Calculated properties

Task: estimate the r2SCAN with spin–orbit coupling result for NaMg(SO4)F in C2/c, no. 15.
Answer: valence-band spin splitting 0.00 meV, valence-band linear Rashba/Dresselhaus spin-splitting coefficient 0.00 eV Å, conduction band spin-splitting energy 0.00 meV and spin-splitting coefficient αCB 0.00 eV Å

Task: estimate the r2SCAN with spin–orbit coupling result for Cd3SeF4 in Cc.
Answer: valence-band spin splitting 24 meV, valence-band linear Rashba/Dresselhaus spin-splitting coefficient 0.21 eV Å and conduction band spin-splitting energy 0.00 meV

Q: What does r2SCAN with spin–orbit coupling give for AgH3C5O3S in P-1, no. 2?
A: The valence-band spin splitting is 0.00 meV, the valence-band linear Rashba/Dresselhaus spin-splitting coefficient is 0.00 eV Å, the conduction band spin-splitting energy is 0.00 meV and the spin-splitting coefficient αCB is 0.00 eV Å.

Task: estimate the r2SCAN with spin–orbit coupling result for AlAsTe in P213, no. 198.
Answer: valence-band spin splitting 18 meV and conduction band spin-splitting energy 4 meV

Q: What does r2SCAN with spin–orbit coupling give for ordered Rb0.5K0.5CaSb in P4mm, no. 99?
A: The valence-band spin splitting is 11 meV and the conduction band spin-splitting energy is 0.00 meV.

Task: estimate the r2SCAN with spin–orbit coupling result for Rb4SrCl6 in R-3c.
Answer: valence-band spin splitting 0.00 meV, valence-band linear Rashba/Dresselhaus spin-splitting coefficient 0.00 eV Å, conduction band spin-splitting energy 0.00 meV and spin-splitting coefficient αCB 0.00 eV Å

Task: estimate the r2SCAN with spin–orbit coupling result for Ba8AuBi5 in I-4.
Answer: valence-band spin splitting 170 meV and conduction band spin-splitting energy 68 meV

Q: What does r2SCAN with spin–orbit coupling give for UOF4 in R3m?
A: The valence-band spin splitting is 72 meV and the conduction band spin-splitting energy is 86 meV.

Q: What does r2SCAN with spin–orbit coupling give for magnesium boron nitride in P4/mmm, no. 123?
A: The valence-band spin splitting is 0.00 meV, the valence-band linear Rashba/Dresselhaus spin-splitting coefficient is 0.00 eV Å, the conduction band spin-splitting energy is 0.00 meV and the spin-splitting coefficient αCB is 0.00 eV Å.

Q: What does r2SCAN with spin–orbit coupling give for Ba2CdSi2O7 in P-421m, no. 113?
A: The valence-band spin splitting is 0.00 meV and the conduction band spin-splitting energy is 0.00 meV.

Task: estimate the r2SCAN with spin–orbit coupling result for PaHTeSe in R3m, no. 160.
Answer: valence-band spin splitting 210 meV and conduction band spin-splitting energy 94 meV

Q: What does r2SCAN with spin–orbit coupling give for Rb2MgSnCl6 in Fm-3m, no. 225?
A: The valence-band spin splitting is 0.00 meV, the valence-band linear Rashba/Dresselhaus spin-splitting coefficient is 0.00 eV Å, the conduction band spin-splitting energy is 0.00 meV and the spin-splitting coefficient αCB is 0.00 eV Å.

Task: estimate the r2SCAN with spin–orbit coupling result for NaBaGaS3 in Pnma, no. 62.
Answer: valence-band spin splitting 0.00 meV, valence-band linear Rashba/Dresselhaus spin-splitting coefficient 0.00 eV Å, conduction band spin-splitting energy 0.00 meV and spin-splitting coefficient αCB 0.00 eV Å

Task: estimate the r2SCAN with spin–orbit coupling result for NaLiPbCl4 in Imma, no. 74.
Answer: valence-band spin splitting 0.00 meV, valence-band linear Rashba/Dresselhaus spin-splitting coefficient 0.00 eV Å, conduction band spin-splitting energy 0.00 meV and spin-splitting coefficient αCB 0.00 eV Å

Task: estimate the r2SCAN with spin–orbit coupling result for C14H20N2O4 in C2/c, no. 15.
Answer: valence-band spin splitting 0.00 meV, valence-band linear Rashba/Dresselhaus spin-splitting coefficient 0.00 eV Å, conduction band spin-splitting energy 0.00 meV and spin-splitting coefficient αCB 0.00 eV Å

Task: estimate the r2SCAN with spin–orbit coupling result for LiNbFeSn in F-43m, no. 216.
Answer: valence-band spin splitting 0.00 meV, conduction band spin-splitting energy 0.00 meV and spin-splitting coefficient αCB 0.05 eV Å

Q: What does r2SCAN with spin–orbit coupling give for Fr2PdAs2 in Cmcm, no. 63?
A: The valence-band spin splitting is 0.00 meV, the valence-band linear Rashba/Dresselhaus spin-splitting coefficient is 0.00 eV Å, the conduction band spin-splitting energy is 0.00 meV and the spin-splitting coefficient αCB is 0.00 eV Å.

Task: estimate the r2SCAN with spin–orbit coupling result for MgP4O11 in P21/c.
Answer: valence-band spin splitting 0.00 meV, valence-band linear Rashba/Dresselhaus spin-splitting coefficient 0.00 eV Å, conduction band spin-splitting energy 0.00 meV and spin-splitting coefficient αCB 0.00 eV Å

Task: estimate the r2SCAN with spin–orbit coupling result for ordered Mg0.75Hg0.25Se in Pmn21, no. 31.
Answer: valence-band spin splitting 0.00 meV, valence-band linear Rashba/Dresselhaus spin-splitting coefficient 0.06 eV Å and conduction band spin-splitting energy 0.00 meV

Task: estimate the r2SCAN with spin–orbit coupling result for K2Tl(HF2)F4 in P-1, no. 2.
Answer: valence-band spin splitting 0.00 meV, valence-band linear Rashba/Dresselhaus spin-splitting coefficient 0.00 eV Å, conduction band spin-splitting energy 0.00 meV and spin-splitting coefficient αCB 0.00 eV Å

Task: estimate the r2SCAN with spin–orbit coupling result for Na3NbO4 in P2/c.
Answer: valence-band spin splitting 0.00 meV, valence-band linear Rashba/Dresselhaus spin-splitting coefficient 0.00 eV Å, conduction band spin-splitting energy 0.00 meV and spin-splitting coefficient αCB 0.00 eV Å

Task: estimate the r2SCAN with spin–orbit coupling result for Ra2CuScO4 in P4/mmm, no. 123.
Answer: valence-band spin splitting 0.00 meV, valence-band linear Rashba/Dresselhaus spin-splitting coefficient 0.00 eV Å, conduction band spin-splitting energy 0.00 meV and spin-splitting coefficient αCB 0.00 eV Å

Task: estimate the r2SCAN with spin–orbit coupling result for RbInAs2O7 in P-1, no. 2.
Answer: valence-band spin splitting 0.00 meV, valence-band linear Rashba/Dresselhaus spin-splitting coefficient 0.00 eV Å, conduction band spin-splitting energy 0.00 meV and spin-splitting coefficient αCB 0.00 eV Å

Q: What does r2SCAN with spin–orbit coupling give for SrSe2 in C2/c, no. 15?
A: The valence-band spin splitting is 0.00 meV, the valence-band linear Rashba/Dresselhaus spin-splitting coefficient is 0.00 eV Å, the conduction band spin-splitting energy is 0.00 meV and the spin-splitting coefficient αCB is 0.00 eV Å.

Q: What does r2SCAN with spin–orbit coupling give for C10H12N2OS2 in P-1, no. 2?
A: The valence-band spin splitting is 0.00 meV, the valence-band linear Rashba/Dresselhaus spin-splitting coefficient is 0.00 eV Å, the conduction band spin-splitting energy is 0.00 meV and the spin-splitting coefficient αCB is 0.00 eV Å.

Q: What does r2SCAN with spin–orbit coupling give for Pb4O2SCl2 in C2/m, no. 12?
A: The valence-band spin splitting is 0.00 meV, the valence-band linear Rashba/Dresselhaus spin-splitting coefficient is 0.00 eV Å, the conduction band spin-splitting energy is 0.00 meV and the spin-splitting coefficient αCB is 0.00 eV Å.

Task: estimate the r2SCAN with spin–orbit coupling result for Fr2HgPdCl6 in I4/mmm, no. 139.
Answer: valence-band spin splitting 0.00 meV, valence-band linear Rashba/Dresselhaus spin-splitting coefficient 0.00 eV Å, conduction band spin-splitting energy 0.00 meV and spin-splitting coefficient αCB 0.00 eV Å

Q: What does r2SCAN with spin–orbit coupling give for ordered Ba0.5Sr0.5O2 in C2/m, no. 12?
A: The valence-band spin splitting is 0.00 meV, the valence-band linear Rashba/Dresselhaus spin-splitting coefficient is 0.00 eV Å, the conduction band spin-splitting energy is 0.00 meV and the spin-splitting coefficient αCB is 0.00 eV Å.

Q: What does r2SCAN with spin–orbit coupling give for Na3ScSi2O7 in Pnma, no. 62?
A: The valence-band spin splitting is 0.00 meV, the valence-band linear Rashba/Dresselhaus spin-splitting coefficient is 0.00 eV Å, the conduction band spin-splitting energy is 0.00 meV and the spin-splitting coefficient αCB is 0.00 eV Å.

Task: estimate the r2SCAN with spin–orbit coupling result for SrPdS2 in Cmcm.
Answer: valence-band spin splitting 0.00 meV, valence-band linear Rashba/Dresselhaus spin-splitting coefficient 0.00 eV Å, conduction band spin-splitting energy 0.00 meV and spin-splitting coefficient αCB 0.00 eV Å

Q: What does r2SCAN with spin–orbit coupling give for BaLa2Se4 in Pnma, no. 62?
A: The valence-band spin splitting is 0.00 meV, the valence-band linear Rashba/Dresselhaus spin-splitting coefficient is 0.00 eV Å, the conduction band spin-splitting energy is 0.00 meV and the spin-splitting coefficient αCB is 0.00 eV Å.

Q: What does r2SCAN with spin–orbit coupling give for NaBaInS3 in Cmcm?
A: The valence-band spin splitting is 0.00 meV, the valence-band linear Rashba/Dresselhaus spin-splitting coefficient is 0.00 eV Å, the conduction band spin-splitting energy is 0.00 meV and the spin-splitting coefficient αCB is 0.00 eV Å.